DFT results

Within r2SCAN on HSE06 geometries, a vacancy of O next to a vacancy of Si in alpha-quartz SiO2 (P3221) (charge -1, spin 1/2, about C1 symmetry, nucleus: O with 2 Si at 1.60 to 1.65 Å, 5.05 Å from the atom with the most spin) (remark: in a test radical the isotropic part was over 25% off the all-electron value) is found to have an isotropic part of the ¹⁷O hyperfine tensor of -15.5 MHz and a ¹⁷O anisotropic hfi parameter (A∥ − a)/2 of -4.20 MHz.
Within HSE, a Ni-for-Hf substitution (Ni$_{\mathrm{Hf}}$) in m-HfO$_{2}$ (charge 0, spin 1, about C1 symmetry, nucleus: O with 1 Ni at 2.08 Å and 3 Hf at 2.09 to 2.20 Å, 2.08 Å from the atom with the most spin) (remark: the ground state is unsure) is found to have an isotropic part of the ¹⁷O hyperfine tensor of -27.2 MHz, a ¹⁷O anisotropic hfi parameter (A∥ − a)/2 of -6.27 MHz, a ¹⁷O C$_{Q}$ of -1.79 MHz, an electric field gradient asymmetry parameter of 0.23, a spin-up minus spin-down electron count in the atom's Voronoi cell of 0.071 electrons and a PAW-sphere s spin population of the atom of 0.007 electrons.